First-principles data

[TASK] missing N atom near the interface of a Si3N4 film on Si(111), 3.2 Å into the amorphous Si3N4 from interface 1, at a site bonded to 3 Si (remark: one site in one model; the same calculation in HSE06 missed its lab check): effective correlation energy U (charge 0) = 0.60 eV
[ωB97M-V/SMD//B3LYP-D4 with no outer waters and a literature proton hydration energy] reaction [Sn(NO3)(H2O)3]⁺ ⇌ [Sn(NO3)(OH)(H2O)] + H2O + H⁺ in aqueous solution, ligand, in any protonation state: nitrate (remark: this method missed its lab check; the method's mean absolute error on like measurements is 4.1 log units): pKa at 25 °C = -1.6, standard Gibbs energy of reaction at 25 °C = -9.0 kJ/mol
[LAK on r²SCAN geometries] amorphous oxide of Ga and Zn in the atomic ratio 5:1, Ga atom (bonded to 4 O; 3.91 Å from the defect) at an O vacancy (charge 0; the missing O was bonded to 3 Ga; nearest metals Ga at 1.6 Å, Ga at 1.7 Å, Ga at 2.1 Å, Zn at 2.8 Å and Ga at 3.0 Å) (remark: such values missed their lab check; a learned potential made the glass): quadrupole coupling C_Q of ⁷¹Ga = 14.7 MHz
[r²SCAN+rVV10//rev-vdW-DF2] the reaction 2 HfSi(s) + SiH2Cl2(g) → 3/2 HfSi2(s) + 1/2 HfCl4(g) + H2(g) (remark: this method missed its lab check, putting depositions too far uphill): electronic reaction energy = -0.57 eV, reaction free energy with each gas at 1 bar (200 °C) = -0.84 eV, reaction free energy with each gas at 1 bar (300 °C) = -0.89 eV, reaction free energy with each gas at 1 bar (400 °C) = -0.94 eV
[HSE06 ΔSCF on r²SCAN+rVV10 geometries] bare (0001) surface of α-Al2O3, Cl atom (in Cl2OW; bonded to W) of reacted WOCl4 (split into Cl2OW (on Al and O) and 2 × Cl (on Al)), coverage 0.73 per nm² (remark: its lab check passed, but had no case like this; other products may be lower; less sure, as electrons probably drifted into a level that the hole pulls down): core-level Cl 2p3/2 binding energy (from the vacuum level of the adsorbate-free surface, calibrated to one measured line) = 204.40 eV
[B2GP-PLYP-D3(BJ)//ωB97X-D3(BJ)] gas-phase dissociative electron attachment e⁻ + CoCp(chd) → Co(chd) + Cp⁻, chd: 1,3-cyclohexadiene (remark: not checked against measurements; the double hybrid and the other functionals disagree; a ground state's spin is unsure; spin-contaminated): thermochemical threshold energy at 0 K = 4.09 eV
[DFT-r2SCAN] amorphous oxide of In and Zn in the atomic ratio 1:2, hydroxyl's H at interstitial H (charge -1; with two electrons trapped on metals) (remark: such values missed their lab check, which had only other elements; a learned potential made the glass; most sites may ionize in a larger cell; most sites include a lasting rearrangement of the glass; most sites are probably less stable than at charge +1): size of the quadrupole coupling C_Q of ²H (mean over the 8 sites where its O is bonded to 1 In and 2 Zn) = 0.252 MHz, size of the quadrupole coupling C_Q of ²H (mean over the 3 sites where its O is bonded to 2 Zn) = 0.251 MHz, size of the quadrupole coupling C_Q of ²H (mean over the 7 sites where its O is bonded to 3 Zn) = 0.262 MHz
[r²SCAN+rVV10 on rev-vdW-DF2 geometries] bare monoclinic ZrO2(001), ordered monolayer of the carboxylic acid C11H5F17O2 (R-COOH → RCOO* + H*, R = 1H,1H,2H,2H-perfluorodecyl, H* on a surface anion), 2.48 molecules per nm², 2 per cell (remark: not checked against measurements; the surface may rebuild to a lower form; includes a rearrangement of the surface): reaction energy per molecule (from the uncoated surface and the gas, negative if favourable) = -3.54 eV
[DFT-HSE06] 4H-SiC (P63mc), Mg on Si's site next to N on C's site, 4H polytype, charge 0, spin 1/2, on the hexagonal site of C and the quasi-cubic site of Si, about C1 symmetry, nucleus: C with 4 Si at 1.88 to 1.90 Å, 2.88 Å from the atom with the most spin, the higher in isotropic coupling's size of 2 such: isotropic ¹³C hyperfine coupling a = 13.3 MHz, axial ¹³C hyperfine coupling b (A∥ = a + 2b) = 6.74 MHz, net spin on the atom (in its Voronoi cell) = 0.060 electrons, net s spin on the atom (in its PAW sphere) = 0.003 electrons, net p spin on the atom (in its PAW sphere) = 0.036 electrons
[DFT (LDA)] Al,Mo-codoped polar orthorhombic Hf0.5Zr0.5O2 (Pca2₁) with 12.5% Al and 6.25% Mo on the cation sites, stress-free, one quasi-random Hf13Zr13Al4Mo2O64 cell: mean static permittivity (at fixed strain) = 27.0, static permittivity along the long axis a (at fixed strain) = 20.5, static permittivity along b (at fixed strain) = 30.0, static permittivity along the polar axis c (at fixed strain) = 30.5
[LAK on r²SCAN geometries] amorphous In-Ga oxide (In:Ga = 1:5), O atom (bonded to 3 Ga at 1.82 to 1.98 Å), defect-free, quenched sample 5 (remark: such values missed their lab check; a learned potential made the glass): quadrupole coupling C_Q of ¹⁷O = 4.42 MHz
[rev-vdW-DF2] bilayer of GaSe-type Ga2SSe (S-Ga-Ga-Se from the bottom) on PtSe2 in AbC CaaC stacking, sites lettered from the bottom, anions in capitals, strained to a common lattice (remark: not checked against measurements; sensitive to the choice of valence shells): energy relative to AbC AbbA stacking = 80.65 meV per unit cell, interlayer spacing between the facing atomic planes = 3.756 Å
[DFT-HSE06] trigonal tellurium (No. 152), interstitial manganese atom (Mn_i), with the pure elements as reservoirs (remark: an unsure finite-size correction; a lower state may be missing; a hybrid suits this metal reservoir poorly; not checked against measurements): formation energy with Fermi level in mid gap = -0.35 eV, most stable charge with Fermi level in mid gap = 2 e, formation energy with Fermi level at valence band top (charge +2) = -0.96 eV, formation energy with Fermi level at valence band top (charge +1) = -0.49 eV
[HSE06-D3(BJ)//r²SCAN+rVV10 with a ωB97M-V cluster correction] hydrogen-terminated silicon (110) with one Si-H bond per top-layer atom, etch step (*Si)(*SiH)Si(OH)2 + HF(g) → (*SiH)SiF(OH)2 + *SiH (HF breaking the Si-Si back bond; once the site has reacted with 1 H2O), 1.25 nm² cell (remark: not checked against measurements): adsorption energy before reaction (negative if bound) = -0.50 eV, reaction energy (from the separated reactants to the product) = -2.08 eV
[r²SCAN+rVV10] initially clean ZrN(100) after adsorption of 14.3 S atoms per nm², removal of one surface atom as Zr(g), 0.84 nm² cell (remark: not checked against measurements; a rebuilt layer, which a real surface needn't reach; an upper bound; its electronic state is in doubt; the slab may be too thin): removal energy (at the easiest site found, with any ligands taken from the surface) = 11.43 eV
[collision-limit rate theory on PBE0-D3(BJ)//ωB97X-D3(BJ)] the gas-phase ligand exchange ZrH2Cl2 + BH3 → ZrH3Cl + BH2Cl (remark: not checked against measurements; no saddle was found, and the real rate may be far lower; the pair may be trapped as a complex): log10 of an upper bound on the rate constant in cm³ molecule⁻¹ s⁻¹ (100 °C, high-pressure limit) = -25.3, log10 of an upper bound on the rate constant in cm³ molecule⁻¹ s⁻¹ (200 °C, high-pressure limit) = -21.8, log10 of an upper bound on the rate constant in cm³ molecule⁻¹ s⁻¹ (300 °C, high-pressure limit) = -19.5, log10 of an upper bound on the rate constant in cm³ molecule⁻¹ s⁻¹ (400 °C, high-pressure limit) = -17.9
[ωB97M-V/SMD//B3LYP-D4] the aqueous cleavage of the Si-N bond of SiF3-N(SiH3)2 (a cluster model of silicon nitride) by water, 2 further explicit waters, in pure water, an alternative to the lowest path found, associative path (remark: this method missed its lab check; ωB97M-V's Si-N barriers are far below those from measured etch rates): Gibbs energy barrier at 25 °C (largest rise from the reactants or any minimum reached first) = 42.9 kJ/mol
[PBEsol (partly with r²SCAN force constants) + T-matrix and Boltzmann transport] zinc-blende ZnSe, indium dopant on a zinc site (InZn), charge +1, no free-carrier scattering, 1e20 defects/cm³ (remark: the same calculation in r2SCAN missed its lab check on dopants that give free carriers; the defect's scattering is probably a little low): lattice thermal conductivity at 300 K (with only the defect's force-constant change) = 17.3 W/(m K)
[LC-ωPBE-D3(BJ)/SMD//B3LYP-D4] the aqueous cleavage of the Si-O bond of Si((CH2)3NH2)(OH)2-OSiH3 (a cluster model of a low-k film or a silane's monolayer) by acid hydrolysis with H3O⁺, 3 further explicit waters, etchant at 1 mol/L, an alternative to the lowest path found, associative path (remark: this method missed its lab check): Gibbs energy barrier at 25 °C (largest rise from the reactants or any minimum reached first) = 89.7 kJ/mol
[DFT-r2SCAN] Co substituting for Al at the Σ3 (112)[1-10] symmetric tilt grain boundary in IrAl with the CsCl structure, most stable site, one solute atom per 0.88 nm²: shortest Co-Al distance from the solute = 2.44 Å, shortest Co-Ir distance from the solute = 2.61 Å, Bader charge of the Co solute = 0.22 e, Hirshfeld magnetic moment of the Co solute = 1.84 μB, Voronoi volume of the Co solute = 14.1 Å³
[RPBE + transition-state theory with a kT/h prefactor] near-interface V_O for SiO2 on polar 4H-SiC faces, model 3, 0.6 Å into the amorphous SiO2 from interface 1, the Si face, (0001), of 4H-SiC against SiO2, total charge 0, reaction: Si-Si + H2 → Si-H + H-Si (remark: one path at one site in one model; not checked against measurements): log10 of the zero-point-corrected forward rate per second (at 125 °C) = -22.7, log10 of the zero-point-corrected forward rate per second (at 400 °C) = -7.9, log10 of the zero-point-corrected reverse rate per second (at 125 °C) = -0.3, log10 of the zero-point-corrected reverse rate per second (at 400 °C) = 5.3
[binary-encounter-Bethe (BEB) theory on Hartree-Fock orbitals with an ωB97M-V threshold] gaseous CaO, name: calcium monoxide (remark: this method missed its lab check): peak total electron-impact ionization cross section = 8.14 Å²
[RPBE-D3//r²SCAN+rVV10] SiMe2Cl2 adsorbed on bare monoclinic HfO2(-111), coverage 0.76 per nm², reacted: split into SiC2H6Cl (on Hf and O) and Cl (on Hf), 1 Si-Cl bond opened (remark: not checked against measurements; other products may be lower): reactive adsorption energy from the gas (negative if exothermic) = -2.13 eV
[G0W0@ωB97X-D3(BJ)//ωB97X-D3(BJ)] gaseous SiF2(OiPr), name: difluoro(isopropoxo)silicon (remark: not checked against measurements): binding energy of occupied level 1 (counted from the highest, with levels of like energy grouped) = 9.5 eV, binding energy of occupied level 2 (counted from the highest, with levels of like energy grouped) = 11.7 eV, binding energy of occupied level 3 (counted from the highest, with levels of like energy grouped) = 12.1 eV, binding energy of occupied level 4 (counted from the highest, with levels of like energy grouped) = 12.3 eV, binding energy of occupied level 5 (counted from the highest, with levels of like energy grouped) = 13.4 eV, binding energy of occupied level 6 (counted from the highest, with levels of like energy grouped) = 13.9 eV